First-principles data

Within MS-PBEl, L12 TaRh3 (Pm-3m) is found to have a D(E) averaged from about 0.4 eV below to about 0.4 eV above EF of 0.499 states/eV per atom.
Within r2SCAN+rVV10, tetragonal ordered La2Hf0.5Zr0.5RuAs2O2 (I-42m) is found to have a D(E) averaged from about 0.4 eV below to about 0.4 eV above EF of 0.263 states/eV per atom.
Within LDA, a neutral Zn vacancy in tetragonal Cu9ZnGa2 (P4/mmm) (48-atom supercell) is found to have a D(E) averaged from about 0.4 eV below to about 0.4 eV above EF of 0.293 states/eV per atom.
Li substituting for Ni (next to 4 Ni and 8 Pt) in CrPt4Ni3 (C2/m) (1 in 12) was studied in r2SCAN, where its D(E) averaged from about 0.4 eV below to about 0.4 eV above EF equals 0.897 states/eV per atom, its spin polarisation near the Fermi level equals -21.08 %, its total spin moment ms of the cell equals 24.23 Bohr magnetons and its maximum spin magnetic moment on a single atom equals 2.886 Bohr magnetons.
Within PBEsol, monoclinic Pd8AuIn2 (C2/m) is found to have a D(E) averaged from about 0.4 eV below to about 0.4 eV above EF of 0.669 states/eV per atom.
Sc substituting for Al in A15 Mo3Al (Pm-3n) (1 in 8) was studied in mBEEF, where its D(E) averaged from about 0.4 eV below to about 0.4 eV above EF equals 0.445 states/eV per atom.
Within PBEsol, a Ge substitutional on Sn (next to 4 Sn) in tetragonal ordered Si0.5Sn0.5 (I-4m2) (dopant: Ge, 20%) is found to have a D(E) averaged from about 0.4 eV below to about 0.4 eV above EF of 0.069 states/eV per atom.
A neutral Ca antisite on the Pd site in tetragonal Ca2PdIn (P4/mmm) (32-atom supercell) was studied in vdW-DF-cx, where its D(E) averaged from about 0.4 eV below to about 0.4 eV above EF equals 0.574 states/eV per atom.
tetragonal Ca2ZrPd9 (P4/mmm) was studied in TM, where its D(E) averaged from about 0.4 eV below to about 0.4 eV above EF equals 0.682 states/eV per atom.
A neutral Ga vacancy in tetragonal SrCa2Ga2 (P4/mbm) (30-atom supercell) was studied in HISS, where its D(E) averaged from about 0.4 eV below to about 0.4 eV above EF equals 0.543 states/eV per atom.
A Te substitutional on S in rhombohedral La8P3NS3 (R-3m) (1 out of 6) was studied in r2SCAN, where its D(E) averaged from about 0.4 eV below to about 0.4 eV above EF equals 0.606 states/eV per atom.
Within PBEsol, monoclinic SrY2Ni4Ga2 (C2/m) is found to have a D(E) averaged from about 0.4 eV below to about 0.4 eV above EF of 0.664 states/eV per atom.